1. Zr2C (C2/m), F substituting for C, 1 in 12: r2SCAN electronic DOS in a window of about ±0.4 eV centered on the Fermi energy 0.598 states/eV per atom
2. HfZr2 (P6/mmm), (10-10) surface, 8.6 Å film: HSE12s+SOC E_vac − EF 3.18 eV
3. CaIrFeGe₂ (I4̄m2, no. 119), Ru(Fe), 1 out of 5: PET-OMat-S (machine-learned potential) substitution energy E_sub -0.56 eV
4. LaPd₄In₂ (I4/mmm, no. 139): rSCAN (remark: doubtful: it includes the strain energy of another functional's geometry) ΔEf -0.75 eV/atom